DFT results

compound	symmetry	system	method	transverse speed of sound in a polycrystal [km/s]	elastic Debye temperature [K]
HgCdSSe	I4̄m2	-	DFT-LDA	1.423	160.9
TiMnCu₂S₄	Fmm2	-	r2SCAN meta-GGA	2.317	290.6
Ni₄Pd₃Pt	I4/mmm	-	DFT (PBEsol)	2.692	385.2
ZnCu₂GeTe₃Se	Amm2	ordered, space group Cm, 42% unlike pairs	SevenNet-l3i5 (machine-learned potential)	1.815	203.2